Computed values

## D024 ZrPt3 (P63/mmc)
r2SCAN meta-GGA results
shear modulus: 108 GPa
Young's modulus: 283 GPa

## PrNdCo4 (Pmmm)
r2SCAN meta-GGA results
shear modulus: 42 GPa
Young's modulus: 111 GPa

## CuCd2AlS4 (I-4)
r2SCAN meta-GGA results
shear modulus: 25 GPa
Young's modulus: 67 GPa

## LiSr3In (Cmcm)
r2SCAN+rVV10 results
shear modulus: 14 GPa
Young's modulus: 33 GPa

## ordered Mg0.5Cd0.5SiAs2 (I-4)
r2SCAN meta-GGA results
shear modulus: 34 GPa
Young's modulus: 86 GPa

## B2 MgRh
r2SCAN meta-GGA results
shear modulus: 66 GPa
Young's modulus: 170 GPa

## AgInGeS4 (I-4)
r2SCAN+rVV10 results
shear modulus: 20 GPa
Young's modulus: 50 GPa

## TmCo2Ga3 (Cmcm)
r2SCAN meta-GGA results
shear modulus: 55 GPa
Young's modulus: 142 GPa

## GeAsTe2 (P4/mmm)
r2SCAN+rVV10 results
shear modulus: 26 GPa
Young's modulus: 69 GPa

## Ca3Ni4Ga4 (I-43m)
r2SCAN meta-GGA results
shear modulus: 41 GPa
Young's modulus: 107 GPa

## BaHo2NiO5 (Immm)
r2SCAN+U results
shear modulus: 79 GPa
Young's modulus: 202 GPa

## BiCrO3 (Pnma)
r2SCAN+U results
shear modulus: 88 GPa
Young's modulus: 228 GPa

## CrB-type ScSi
r2SCAN meta-GGA results
shear modulus: 76 GPa
Young's modulus: 185 GPa

## LaCuSi (P6_3/mmc)
DFT (PBEsol) results
shear modulus: 46 GPa
Young's modulus: 117 GPa

## ZrNi3Zn9 (C2/m)
r2SCAN meta-GGA results
shear modulus: 65 GPa
Young's modulus: 166 GPa

## Fe3Pd8 (C2/m)
r2SCAN meta-GGA results
shear modulus: 60 GPa
Young's modulus: 163 GPa

## V5P2N (Pbam)
r2SCAN meta-GGA results
shear modulus: 127 GPa
Young's modulus: 322 GPa

## GdMgGaO4 (Pnma)
r2SCAN meta-GGA results
shear modulus: 84 GPa
Young's modulus: 218 GPa

## Cd2ZnSe2S (Cmc21)
r2SCAN meta-GGA results
shear modulus: 20 GPa
Young's modulus: 53 GPa

## VWMnB4 (Imm2)
r2SCAN meta-GGA results
shear modulus: 214 GPa
Young's modulus: 511 GPa

## Cs2Ga6Ge3Te14 (P-3m1)
r2SCAN+rVV10 results
shear modulus: 13 GPa
Young's modulus: 34 GPa

## MgHgSi2P4 (I-4)
r2SCAN meta-GGA results
shear modulus: 41 GPa
Young's modulus: 106 GPa

## ordered Mg0.4Cd0.2Zn0.4Te (C2)
r2SCAN meta-GGA results
shear modulus: 17 GPa
Young's modulus: 46 GPa

## TiVO3 (R-3)
r2SCAN meta-GGA results
shear modulus: 90 GPa
Young's modulus: 236 GPa

## Cu2ZnSiTe2S2 (C2)
r2SCAN+rVV10 results
shear modulus: 32 GPa
Young's modulus: 84 GPa

## ordered Mg0.75Zn0.25O (Pm-3m)
r2SCAN meta-GGA results
shear modulus: 119 GPa
Young's modulus: 290 GPa

## SrSi6N8 (Imm2)
r2SCAN meta-GGA results
shear modulus: 109 GPa
Young's modulus: 268 GPa

## LuMoC2 (R-3m)
r2SCAN meta-GGA results
shear modulus: 177 GPa
Young's modulus: 426 GPa

## Al6Ge5 (R-3c)
r2SCAN meta-GGA results
shear modulus: 50 GPa
Young's modulus: 123 GPa

## Pd2Ag (Immm)
r2SCAN meta-GGA results
shear modulus: 51 GPa
Young's modulus: 138 GPa

## Tb3GaO6 (Cmc2_1)
r2SCAN meta-GGA results
shear modulus: 68 GPa
Young's modulus: 178 GPa

## Zr3Zn3N (Fd-3m)
r2SCAN meta-GGA results
shear modulus: 87 GPa
Young's modulus: 216 GPa